Calculated properties

According to HSE06 hybrid DFT, La2ZnIn3 (Cm) has a density of states within about 0.2 eV of the Fermi energy of 0.655 states/eV per atom.

At the DD-r2SCANH level, CsNaPH (P3m1) (at 1 GPa) shows a computed bandgap energy of 2.8 eV.